- PbAl2Te4 (P4/nbm, tetragonal): r²SCAN+rVV10 net magnetic moment 0.00 μB per atom
- NbGa3 (I4/mmm, tetragonal): vdW-DF-cx net magnetic moment 0.00 μB per atom
- Mg5Ag (Amm2, orthorhombic): r2SCAN meta-GGA net magnetic moment 0.00 μB per atom
- PtSnTe (Pca21): r²SCAN+rVV10 net magnetic moment 0.00 μB per atom